First-principles data

[r2SCAN+rVV10] Sr2N (strontium subnitride) [P-3m1]: permittivity at 633 nm (ε1) = 5.6, permittivity at 633 nm (ε2) = 3.5
[r2SCAN+rVV10] ammonium polyphosphate form II (H4NO3P): electron mass (along b) = 0.51 m_e, electron mass (along c) = 0.52 m_e, electron mass (along a) = 0.52 m_e